First-principles data

According to PET-OMAD-S (machine-learned potential), GeBiSbSe4 in I-4m2, tetragonal has a lowest zone-center optical phonon frequency (negative if imaginary) of -113.7 cm-1.